Calculated properties

With PBEsol molecular dynamics, we obtain for one impact of a neutral 25 eV He atom on initially bare Si(100), with buckled dimers (p(2×2)), after adding 13.5 F per nm² (incident along the normal, aimed at a point 0.1 Å from the highest Si atom, on a line that passes 1.30 Å from F 0.8 Å above the top and 1.50 Å from F 0.6 Å above the top, slab at 0 K) (remark: not checked against measurements; the pseudopotentials make the closest collision's repulsion too low; one trajectory, not a mean) a greatest depth of the He (below the host's highest atom, negative above it) of -0.77 Å and a greatest recoil energy of any of the slab's atoms of 7.00 eV.
With PBEsol molecular dynamics, we obtain for one impact of a neutral 25 eV He atom on bare W(100) slab (incident along the normal, on a line that passes 1.86 Å from W at the top and 1.99 Å from W at the top, slab at 0 K) (remark: not checked against measurements; the slab relaxed to another structure in this functional; one trajectory, not a mean) a greatest depth of the He (below the host's highest atom, negative above it) of 3.73 Å and a greatest recoil energy of any of the slab's atoms of 1.64 eV.